{"formula": "NbPSe", "sg": "P4/nmm", "xc": "PET-OMat-S (machine-learned potential)", "bulk modulus K [GPa]": 56}